| Formula | Symmetry | Functional | Elastic Debye temperature [K] |
|---|---|---|---|
| RuCoPt3Al5 | Amm2 | PET-OMat-S (machine-learned potential) | 332.0 |